1. amorphous SiO2 with 4.1 OH per nm², reaction O-H* + Hf(NEtMe)4 → O-Hf(NEtMe)3* + HNEtMe (Hf(NEtMe)4 = tetrakis(ethylmethylamido)hafnium) at a full inhibitor layer of (dimethylamino)trimethylsilane (bound by SiMe3(NMe2) + H* → SiC3H9* + C2H7N; 2.8 per nm²), 1.45 nm² cell: ωB97M-V//r2SCAN+rVV10 (remark: not checked against measurements; one patch of a glass that a learned potential made; the separated products may be too high; the slab has a lower form) ΔE_rxn (separated reactants → separated products) -0.06 eV
2. bond scission of adsorbed SiHOCH(CH3)2 that gives CH3CH(CH3)O* and SiH* on Si-terminated C54-type TiSi2(111): RPBE//rev-vdW-DF2 (remark: not checked against measurements) energy of reaction with all species adsorbed separately 0.45 eV